Computed values

formula  symmetry  case  method  remark  result
MoN2  P63/mmc  electrons  HSE06 + spin-orbit coupling  -  Seebeck coefficient at 600 K (doping 1e+18 per cm³) -725 μV/K; Seebeck coefficient at 600 K (doping 1e+19 per cm³) -527 μV/K; Seebeck coefficient at 600 K (doping 1e+20 per cm³) -329 μV/K; Seebeck coefficient at 600 K (doping 1e+21 per cm³) -141 μV/K
cubic OsHf  Pm-3m, No. 221  mobile holes (h⁺)  r2SCAN + spin-orbit coupling  The undoped crystal's own electrons and holes change the coefficient by 10 μV/K or more up to 10²¹ per cm³ at 300 K, up to 10²¹ at 600 K and up to 10²¹ at 900 K, and the second set's often at heavier doping and lower temperature too. Those values hang on the overlap, and on giving electrons and holes the same relaxation time. HSE06 gives these bands no gap  Seebeck coefficient at 600 K (doping 1e+18 per cm³) 9 μV/K; Seebeck coefficient at 600 K (doping 1e+19 per cm³) 9 μV/K; Seebeck coefficient at 600 K (doping 1e+20 per cm³) 10 μV/K; Seebeck coefficient at 600 K (doping 1e+21 per cm³) 11 μV/K
claudetite (diarsenic trioxide)  P2_1/c, No. 14  mobile holes (h⁺)  HSE06 + spin-orbit coupling  -  Seebeck coefficient at 600 K (doping 1e+18 per cm³) 747 μV/K; Seebeck coefficient at 600 K (doping 1e+19 per cm³) 549 μV/K; Seebeck coefficient at 600 K (doping 1e+20 per cm³) 352 μV/K; Seebeck coefficient at 600 K (doping 1e+21 per cm³) 164 μV/K
Cs2CdFe(CN)6  Fm-3m  holes  r2SCAN + spin-orbit coupling  The holes are so heavy that they may hop rather than move in bands, which the calculation assumes  Seebeck coefficient at 600 K (doping 1e+18 per cm³) 799 μV/K; Seebeck coefficient at 600 K (doping 1e+19 per cm³) 601 μV/K; Seebeck coefficient at 600 K (doping 1e+20 per cm³) 402 μV/K; Seebeck coefficient at 600 K (doping 1e+21 per cm³) 202 μV/K
Ca3Ge2P4  P21/c  holes  HSE06 + spin-orbit coupling  -  Seebeck coefficient at 600 K (doping 1e+18 per cm³) 524 μV/K; Seebeck coefficient at 600 K (doping 1e+19 per cm³) 328 μV/K; Seebeck coefficient at 600 K (doping 1e+20 per cm³) 147 μV/K; Seebeck coefficient at 600 K (doping 1e+21 per cm³) 66 μV/K
monoclinic AuSiAs  C2, No. 5  mobile holes (h⁺)  r2SCAN + spin-orbit coupling  The undoped crystal's own electrons and holes change the coefficient by 10 μV/K or more up to 10¹⁸ per cm³ at 600 K and up to 10¹⁹ at 900 K, and the second set's often at heavier doping and lower temperature too. Those values hang on the gap, and on giving electrons and holes the same relaxation time. r2SCAN usually makes a gap too narrow. HSE06 gives these bands a gap of 0.78 eV  Seebeck coefficient at 600 K (doping 1e+18 per cm³) 548 μV/K; Seebeck coefficient at 600 K (doping 1e+19 per cm³) 401 μV/K; Seebeck coefficient at 600 K (doping 1e+20 per cm³) 223 μV/K; Seebeck coefficient at 600 K (doping 1e+21 per cm³) 90 μV/K
CaTiWO6  P-31c  electrons  HSE06 + spin-orbit coupling  The electrons are so heavy that they may hop rather than move in bands, which the calculation assumes  Seebeck coefficient at 600 K (doping 1e+18 per cm³) -878 μV/K; Seebeck coefficient at 600 K (doping 1e+19 per cm³) -680 μV/K; Seebeck coefficient at 600 K (doping 1e+20 per cm³) -481 μV/K; Seebeck coefficient at 600 K (doping 1e+21 per cm³) -285 μV/K
cubic KCaCl3 (potassium calcium trichloride)  Pm-3m, No. 221  electron carriers  r2SCAN + spin-orbit coupling  -  Seebeck coefficient at 600 K (doping 1e+18 per cm³) -485 μV/K; Seebeck coefficient at 600 K (doping 1e+19 per cm³) -290 μV/K; Seebeck coefficient at 600 K (doping 1e+20 per cm³) -119 μV/K
PtSeS  P3m1  electrons  r2SCAN + spin-orbit coupling  The undoped crystal's own electrons and holes change the coefficient by 10 μV/K or more up to 10¹⁸ per cm³ at 300 K, up to 10¹⁹ at 600 K and up to 10²⁰ at 900 K, and the second set's often at heavier doping and lower temperature too. Those values hang on the gap, and on giving electrons and holes the same relaxation time. r2SCAN usually makes a gap too narrow. HSE06 gives these bands a gap of 0.58 eV  Seebeck coefficient at 600 K (doping 1e+18 per cm³) -170 μV/K; Seebeck coefficient at 600 K (doping 1e+19 per cm³) -313 μV/K; Seebeck coefficient at 600 K (doping 1e+20 per cm³) -288 μV/K; Seebeck coefficient at 600 K (doping 1e+21 per cm³) -145 μV/K
monoclinic GaCa2GeN  P2_1/m, No. 11  electron carriers  HSE06 + spin-orbit coupling  -  Seebeck coefficient at 600 K (doping 1e+18 per cm³) 25 μV/K; Seebeck coefficient at 600 K (doping 1e+19 per cm³) -405 μV/K; Seebeck coefficient at 600 K (doping 1e+20 per cm³) -249 μV/K; Seebeck coefficient at 600 K (doping 1e+21 per cm³) -83 μV/K
orthorhombic TiO(SO4) (titanium(IV) oxysulfate)  Pnma, No. 62  mobile holes (h⁺)  r2SCAN + spin-orbit coupling  -  Seebeck coefficient at 600 K (doping 1e+18 per cm³) 738 μV/K; Seebeck coefficient at 600 K (doping 1e+19 per cm³) 539 μV/K; Seebeck coefficient at 600 K (doping 1e+20 per cm³) 340 μV/K; Seebeck coefficient at 600 K (doping 1e+21 per cm³) 137 μV/K
trigonal MoW2Se4S2  P3m1, No. 156  electron carriers  HSE06 + spin-orbit coupling  -  Seebeck coefficient at 600 K (doping 1e+18 per cm³) -512 μV/K; Seebeck coefficient at 600 K (doping 1e+19 per cm³) -314 μV/K; Seebeck coefficient at 600 K (doping 1e+20 per cm³) -124 μV/K
cubic double perovskite PMW  -  electron carriers  HSE06 + spin-orbit coupling  -  Seebeck coefficient at 600 K (doping 1e+18 per cm³) -702 μV/K; Seebeck coefficient at 600 K (doping 1e+19 per cm³) -504 μV/K; Seebeck coefficient at 600 K (doping 1e+20 per cm³) -311 μV/K; Seebeck coefficient at 600 K (doping 1e+21 per cm³) -148 μV/K
monoclinic CdCu2GeSe2S2  C2, No. 5  mobile holes (h⁺)  HSE06 + spin-orbit coupling  -  Seebeck coefficient at 600 K (doping 1e+18 per cm³) 627 μV/K; Seebeck coefficient at 600 K (doping 1e+19 per cm³) 430 μV/K; Seebeck coefficient at 600 K (doping 1e+20 per cm³) 249 μV/K; Seebeck coefficient at 600 K (doping 1e+21 per cm³) 112 μV/K
monoclinic Nb2O5 (niobia)  P2_1/m, No. 11  mobile holes (h⁺)  r2SCAN + spin-orbit coupling  -  Seebeck coefficient at 600 K (doping 1e+18 per cm³) 792 μV/K; Seebeck coefficient at 600 K (doping 1e+19 per cm³) 594 μV/K; Seebeck coefficient at 600 K (doping 1e+20 per cm³) 397 μV/K; Seebeck coefficient at 600 K (doping 1e+21 per cm³) 210 μV/K
hexagonal SnZnCa  P6_3/mmc, No. 194  electron carriers  HSE06 + spin-orbit coupling  -  Seebeck coefficient at 600 K (doping 1e+18 per cm³) -55 μV/K; Seebeck coefficient at 600 K (doping 1e+19 per cm³) -57 μV/K; Seebeck coefficient at 600 K (doping 1e+20 per cm³) -67 μV/K; Seebeck coefficient at 600 K (doping 1e+21 per cm³) -79 μV/K